Simulation summary

Mg3PdZn2 in P4/mmm | r2SCAN | (ρλ)_c 12.40 10⁻¹⁶ Ω m²
YMo5 in P4/mmm | r2SCAN | (ρλ)_c 19.53 10⁻¹⁶ Ω m²
LaSi2Al2 in I4/mmm | r2SCAN | (ρλ)_c 8.428 10⁻¹⁶ Ω m²
Ir3MgV2 in P4/mmm | r2SCAN | (ρλ)_c 13.20 10⁻¹⁶ Ω m²